Simulation summary

When Y incorporated on the La sublattice (Y_La) in hexagonal La2O3 (site fraction 1/12) is calculated with PET-OMat-S (machine-learned potential), the ΔE_sub is -0.05 eV.
When Ga incorporated on the Ge sublattice (Ga_Ge) (site 2 of 2) in ordered Sn0.5Ge0.5C (space group P3m1) (site fraction 1/8) is calculated with vdW-DF-cx (remark: doubtful: it includes the strain energy of another functional's geometry), the ΔE_sub is 0.52 eV.
We ran PBE on C incorporated on the N sublattice (C_N) (next to 3 Mo and 3 Nb) in niobium molybdenum nitride Nb2MoN3 (space group P-6m2) (site fraction 1/12) (remark: doubtful: it includes the strain energy of another functional's geometry) and found that its ΔE_sub is 0.57 eV.
When Pb incorporated on the Ge sublattice (Pb_Ge) (site 1 of 3) in ordered Sn0.5Ge0.5 (space group P3m1) (site fraction 1/12) is calculated with r2SCAN+rVV10, the ΔE_sub is 0.54 eV.
We ran rVV10 on Sb incorporated on the Nb sublattice (Sb_Nb) in NbMoSe2Te2 (space group P-6m2) (site fraction 1/4) and found that its ΔE_sub is 3.00 eV.
We ran optB88-vdW on Ni incorporated on the Si sublattice (Ni_Si) in lutetium ruthenium silicide LuRu2Si2 (space group I4/mmm) (site fraction 1/10) (remark: doubtful: it includes the strain energy of another functional's geometry) and found that its ΔE_sub is 2.13 eV.
We ran LDA on Pb incorporated on the Al sublattice (Pb_Al) (site 2 of 2) in defect chalcopyrite CdAl2Te4 (site fraction 1/10) (remark: doubtful: it includes the strain energy of another functional's geometry) and found that its ΔE_sub is 1.51 eV.
We ran PBE+D3 on C incorporated on the N sublattice (C_N) in calcium indium nitride Ca4In2N (space group I41/amd) (site fraction 1/4) (remark: doubtful: it includes the strain energy of another functional's geometry) and found that its ΔE_sub is 3.44 eV.
We ran LDA on a substitutional Ga atom (Ga_Li) in hcp Li (site fraction 1/36) and found that its ΔE_sub is -0.97 eV.
We ran r2SCAN on Zn incorporated on the Mg sublattice (Zn_Mg) (site 3 of 3) in intermetallic LiMg7 (space group P-6m2) (biaxial ε_∥ = +0.5% on (0001), doping level 1/21) and found that its ΔE_sub is 0.09 eV.
When Sn incorporated on the Nb sublattice (Sn_Nb) in intermetallic TiNbCo4 (space group F-43m) (site fraction 1/4) is calculated with RPBE (remark: doubtful: it includes the strain energy of another functional's geometry), the ΔE_sub is 0.44 eV.
When Ga incorporated on the Zn sublattice (Ga_Zn) in ordered Hg0.5Zn0.5Te (space group R3m) (site fraction 1/7) is calculated with PBEsol+D3 (remark: doubtful: it includes the strain energy of another functional's geometry), the ΔE_sub is 0.77 eV.
When O incorporated on the N sublattice (O_N) in calcium gold nitride Ca2AuN (space group P21/m) (site fraction 1/8) is calculated with PBEsol+D3 (remark: doubtful: it includes the strain energy of another functional's geometry), the ΔE_sub is -3.93 eV.
When Ru incorporated on the Pd sublattice (Ru_Pd) (next to 12 Pd) in intermetallic PtPd2 (space group P-3m1) (site fraction 1/16) is calculated with PET-OMat-S (machine-learned potential), the ΔE_sub is 0.46 eV.
When Y substituting for Hf in HfTaC2 (space group R-3m) (1 in 7) is calculated with LDA (remark: doubtful), the ΔE_sub is 1.41 eV.
We ran PBE on Ga incorporated on the Ge sublattice (Ga_Ge) in ordered Ge0.2Si0.8 (space group C2/m) (site fraction 1/6) (remark: doubtful: it includes the strain energy of another functional's geometry) and found that its ΔE_sub is 0.45 eV.
We ran MACE-MPA-0 (machine-learned potential) on O incorporated on the P sublattice (O_P) in GaAlPSb (space group R3m) (site fraction 1/7) and found that its ΔE_sub is -1.73 eV.
We ran rSCAN on Sb incorporated on the S sublattice (Sb_S) (site 3 of 3) in TiMoS3Se (space group P3m1) (site fraction 1/12) (remark: doubtful: it includes the strain energy of another functional's geometry) and found that its ΔE_sub is 2.38 eV.
When Sb incorporated on the Pb sublattice (Sb_Pb) in lead zirconium titanium oxide Pb2ZrTiO6 (space group Pmm2) (site fraction 1/8) is calculated with MACE-MPA-0 (machine-learned potential), the ΔE_sub is 0.59 eV.
When Si substituting for Ge in Ta6SnGe (space group Pm-3) (1 in 4) is calculated with PBEsol, the ΔE_sub is -0.37 eV.
When Ni incorporated on the Cu sublattice (Ni_Cu) in lautite (CuAsS) (site fraction 1/8) is calculated with MACE-MPA-0 (machine-learned potential), the ΔE_sub is 0.13 eV.
We ran PBEsol on Sb incorporated on the Si sublattice (Sb_Si) in lanthanum gold silicide LaAu2Si2 (space group I4/mmm) (biaxial ε_∥ = -1% on (001), doping level 1/10) and found that its ΔE_sub is 0.65 eV.
We ran SevenNet-0 (machine-learned potential) on Cl incorporated on the O sublattice (Cl_O) (site 2 of 6) in magnesium zinc oxide MgZn5O6 (space group P3m1) (site fraction 1/18) and found that its ΔE_sub is 1.98 eV.
We ran PBE on Ga incorporated on the Si sublattice (Ga_Si) in calcium magnesium silicide Ca2Mg3Si (space group R-3m) (site fraction 1/4) and found that its ΔE_sub is -0.34 eV.